Computed values

gas-phase dissociative electron attachment e⁻ + SiF3(NEt2) → SiF3 + NEt2⁻ by PBE0-D3(BJ)//ωB97X-D3(BJ) (remark: not checked against measurements) → Eth (thermochemical, 0 K) 3.71 eV